Simulation summary

Q: What does HSE06 hybrid DFT give for a (110)-oriented slab of AgInLaSr (approx. thickness 8 Å, Al instead of the outermost In)?
A: The work function Φ is 3.07 eV.